Simulation summary

r²SCAN molecular dynamics run on clean Si(100)-p(2×2) with buckled dimers, one impact of a neutral 25 eV Ar atom, incident 75° off normal, on a line 1.56 Å from Si at the top and 1.55 Å from Si 0.7 Å below the top, slab at 0 K, depth measured down from the highest host atom, negative above it (remark: one trajectory, not a mean) finished: ΔE_pot at 1.2 fs = 0.00 eV, ΔE_pot at 7.1 fs = 0.00 eV, ΔE_pot at 13 fs = -0.01 eV, ΔE_pot at 18.9 fs = -0.03 eV, ΔE_pot at 24.8 fs = -0.04 eV, ΔE_pot at 30.7 fs = 0.03 eV